DFT results

the gas-phase ion-pair formation e⁻ + La(OMe) → La⁺ + OCH3⁻ + e⁻; ωB97M-V//ωB97X-D3(BJ) (remark: not checked against measurements; an atom's spin-orbit lowering may be too small); thermochemical reaction threshold ΔE(0 K): 8.95 eV
substitutional S at a site 2.1 Å below the Mo(110) surface; RPBE on rescaled rev-vdW-DF2 geometries (remark: the same calculation in rev-vdW-DF2 missed its lab check on pure metals); formation energy of substitutional S on the Mo site relative to H$_2$S(g) − H$_2$(g) and Mo(s): 1.80 eV; E$_{segr}$ from a like site at 4.4 Å depth to this site (negative if exothermic): 0.15 eV